At the r2SCAN level, tetragonal Al8 Fe4 Np1 (I4/mmm) shows a mass density of 5.88 g/cm³, an E_hull (compound itself excluded from the hull) of -40 meV/atom, a cohesive energy of 4.31 eV per atom and a D(EF) of 0.45 per eV per atom.
As measured, Li3P (hexagonal, P63/mmc) has a density of 1.43 g/cm³. At the LAK level, rhombohedral Li3P (lithium phosphide) (R-3m) shows a mass density of 1.56 g/cm³ and an E_hull (compound itself excluded from the hull) of 104 meV/atom.
According to r²SCAN+U, trigonal Cs2 F6 Ni1 Pd1 (P-3m1) has a mass density of 5.37 g/cm³ and an E_hull (compound itself excluded from the hull) of 22 meV/atom.
At the r2SCAN level, LaAuPb (F-43m) shows a mass density of 10.30 g/cm³, a cohesive energy of 4.27 eV per atom and a D(EF) of 0.01 per eV per atom.
According to LDA, cubic Ge1 Mn2 Mo3 N1 (Fd-3m) has a mass density of 9.79 g/cm³ and a D(EF) of 0.72 per eV per atom.
At the r²SCAN+rVV10 level, CsBr2F (P4/mmm) shows a mass density of 4.03 g/cm³, an E_hull (compound itself excluded from the hull) of -6 meV/atom and a cohesive energy of 2.67 eV per atom.
According to r²SCAN+U, monoclinic F4 K1 Mo1 (P2_1/c) has a mass density of 3.73 g/cm³ and an E_hull (compound itself excluded from the hull) of 0 meV/atom.
At the r²SCAN+rVV10 level, tetragonal Bi2 Br1 La1 O4 (P4/mmm) shows a mass density of 7.99 g/cm³, an E_hull (compound itself excluded from the hull) of -72 meV/atom and a cohesive energy of 4.95 eV per atom.
According to r2SCAN, Zr6CoAu (Pm-3) has a mass density of 8.23 g/cm³, an E_hull (compound itself excluded from the hull) of 137 meV/atom, a cohesive energy of 5.42 eV per atom and a D(EF) of 1.23 per eV per atom.
According to r2SCAN, orthorhombic Ag1 Ca2 O4 Tl1 (Cmmm) has a mass density of 6.81 g/cm³, an E_hull (compound itself excluded from the hull) of 16 meV/atom, a cohesive energy of 4.44 eV per atom and a D(EF) of 0.07 per eV per atom.
At the r2SCAN level, rhombohedral Cr2 O12 Sr3 W2 (R-3m) shows a mass density of 6.59 g/cm³ and a cohesive energy of 6.03 eV per atom.
According to r2SCAN, BaMgCoIn4 (P4/mmm) has a mass density of 6.26 g/cm³, an E_hull (compound itself excluded from the hull) of 273 meV/atom and a cohesive energy of 2.69 eV per atom.